{"compound": "CaCu5-type LaCu5", "space_group": "P6/mmm", "method": "DFT-r2SCAN", "lattice constant a [Å]": 5.154, "lattice constant c [Å]": 4.0525, "experiment": "a = 5.186, c = 4.11 Å (D2d)"}
{"compound": "cyclo[CH(SiI2)CHCHCHCH](a) → Cp(a) + SiI2(a) step on a Mo3Si(110) slab with Si termination", "method": "optB88-vdW//rev-vdW-DF2", "remark": "not checked against measurements", "reaction energy (each species adsorbed separately) [eV]": 0.19}
{"compound": "OH-terminated amorphous SiO2 (4.1 OH nm⁻²)", "system": "etch step (*O)SiF3 + HBr(g) → *OH + SiBrF3(g) (HBr breaking the last Si-O back bond; once the site has reacted with 2 HF), surface Si with pre-reaction bonds to F of 1.56, 1.57 and 1.57 Å and to O of 1.60 Å, of which the 1.60 Å one breaks, lateral cell area 1.45 nm²", "method": "HSE06-D3(BJ)//r²SCAN+rVV10 with a ωB97M-V cluster correction", "remark": "r2SCAN+rVV10 missed its lab check on barriers; a lower path may exist; one patch of a glass that a learned potential made; one site of one small amorphous model; the surface is metastable, as it has a lower form", "activation barrier (from the adsorbed state) [eV]": 1.34, "transition-state energy (relative to the separated reactants) [eV]": 0.94, "reverse barrier (from the adsorbed products) [eV]": 0.79}
{"compound": "anatase-type TiO2 with Ge occupying 1 of the Ti sites in 8 formula units", "system": "fully optimized at 0 GPa, P-42m space group", "method": "r²SCAN+rVV10", "remark": "not checked against measurements", "mean bond length of Ti [Å]": 1.944, "shortest bond of Ti [Å]": 1.923, "effective coordination number of Ti": 6, "largest displacement of Ti from its ideal site [Å]": 0.02, "mean bond length of Ge [Å]": 1.894, "shortest bond of Ge [Å]": 1.891}
{"compound": "conversion of surface-bound cyclo[C(CHCH)CHCHCHCH] to cyclo[C(CHC)CHCHCHCH] by O adatoms, with OH* as co-product, on Mo(110)", "method": "rev-vdW-DF2", "C-H distance in the transition state (breaking bond) [Å]": 1.56, "H-O distance in the transition state (forming bond) [Å]": 1.21, "magnitude of the transition state's imaginary frequency (rigid slab) [cm-1]": 1365, "net Bader charge on the adsorbate in the transition state [e]": -2.41, "zero-point correction to the forward barrier [eV]": -0.09}
{"compound": "amorphous In-Ga-Zn-O (In:Ga:Zn = 5:1:6)", "system": "O atom (bonded to 3 In and 1 Zn; to 2 In and 2 Zn without the defect; 2.50 Å from the defect) at an O vacancy (charge +2; the missing O was bonded to 2 In and 2 Zn; nearest metals Zn at 1.9 Å, In at 2.2 Å, In at 2.3 Å, Zn at 2.6 Å and Ga at 3.2 Å)", "method": "LAK on r²SCAN geometries", "remark": "such values missed their lab check; a learned potential made the glass; the sign means little, as η is near 1", "quadrupole coupling C_Q of ¹⁷O [MHz]": 2.18}
{"compound": "isolated neutral Cl–Pb atom pair", "system": "lowest electronic state found, unrestricted calculation", "method": "scalar-relativistic r²SCAN", "net number of unpaired spins (0.3 Å apart)": 1, "net number of unpaired spins (0.35 Å apart)": 1, "net number of unpaired spins (0.4 Å apart)": 1, "net number of unpaired spins (0.45 Å apart)": 1, "net number of unpaired spins (0.5 Å apart)": 3, "net number of unpaired spins (0.6 Å apart)": 3}
{"compound": "Ru(0001), with a quarter layer of O in hcp hollows (2×2)", "system": "Br atom (bonded to 3 Ru of the surface; one of 2 alike) of reacted SiBr4 (split into Br2Si (on O and Ru) and 2 × Br (on Ru)), coverage 0.99 per nm²", "method": "r²SCAN+rVV10", "remark": "other products may be lower", "shortest bond length Br-Ru (to the surface) [Å]": 2.58, "longest bond length Br-Ru (to the surface) [Å]": 2.62, "height above the adsorbate-free surface's top heavy atom [Å]": 1.0}
{"compound": "ScPt2Sn", "space_group": "Fm-3m", "system": "r2SCAN structure", "method": "DFT-PBEsol", "remark": "the lattice has imaginary phonons at 295 K in one or more functionals", "product ρλ of resistivity and mean free path (constant mean free path) [×10⁻¹⁶ Ω m²]": 10.2}
{"compound": "amorphous InGaZnO4", "system": "O atom (bonded to 1 In, 1 Ga and 2 Zn; 3.18 Å from the defect) at an O vacancy (charge +2; the missing O was bonded to 2 In and 2 Ga; nearest metals Ga at 2.2 Å, In at 2.3 Å, Ga at 2.3 Å, In at 2.7 Å and Zn at 3.0 Å)", "method": "DFT-r2SCAN", "remark": "such values missed their lab check; a learned potential made the glass; includes a lasting rearrangement of the glass", "quadrupole coupling C_Q of ¹⁷O [MHz]": 3.09, "field-gradient asymmetry η": 0.85}
{"compound": "AlN(10-10), with one NH2 on each top Al and one H on each top N, after adsorbing 8.6 HCl per nm²", "system": "removal of one surface atom as NH3(g), in-plane supercell area: 0.93 nm2", "method": "RPBE//r²SCAN+rVV10", "remark": "not checked against measurements; an upper bound", "removal energy (at the easiest site found, with any ligands taken from the surface) [eV]": 0.43}
{"compound": "ScAl7N8", "space_group": "Cm", "system": "point defect Co_{Sc}, chemically ordered alloy", "method": "r²SCAN with HSE06 band edges", "remark": "this method missed its lab check on levels", "zero phonon line (hole capture at charge -1) [eV]": 2.69, "relaxation energy (hole capture at charge -1) [eV]": 0.51, "mean phonon energy (hole capture at charge -1) [meV]": 87, "lower bound on the Huang Rhys factor (hole capture at charge -1)": 5.9, "classical barrier to nonradiative capture (hole capture at charge -1) [eV]": 2.34, "emission width at 300 K (hole capture at charge -1) [eV]": 0.51}
{"compound": "Σ5 (740)_1/(810)_2 ATGB (rotation axis [001]) in FCC Rh", "method": "DFT-r2SCAN", "remark": "not checked against measurements", "work of separation [J/m²]": 3.95}
{"compound": "one absorbed water molecule (undissociated or split into a hydroxyl pair) in an amorphous oxide with cation ratio In:Ga:Zn = 1:4:1", "system": "at a site beside a void where it rests at charge 0 as a whole molecule, with O bonded to In at 2.24 Å, Fermi level at the conduction band minimum, against water vapour", "method": "HISS", "remark": "a learned potential made the glass; not checked against measurements, and a related check on crystals missed; without dispersion; one site in one model", "formation energy (charge 0) [eV]": -0.37}
{"compound": "TiF4/m-HfO2(-111) adsorption system, fluorinated surface with 18.3 fluorine atoms/nm²", "system": "molecular adsorption, coverage 0.76 nm⁻²", "method": "rev-vdW-DF2//r²SCAN+rVV10", "remark": "not checked against measurements; the surface is metastable, as it has a lower form; a bond of the surface opens", "adsorption energy (negative if bound) [eV]": -0.64}
{"compound": "ZrB2", "space_group": "P6/mmm", "system": "dissolved Co, rich limits set by the pure elements or spontaneous vacancies, ignoring other compounds", "method": "optB86b-vdW on r²SCAN geometries", "remark": "the same calculation in r2SCAN missed its lab check; may not be converged with the cell's size; this route is in doubt", "equilibrium activation energy of diffusion by Zr vacancies, from its most stable site (Zr-rich) [eV]": 13.11, "equilibrium activation energy of diffusion by Zr vacancies, from its most stable site (B-rich) [eV]": 6.46}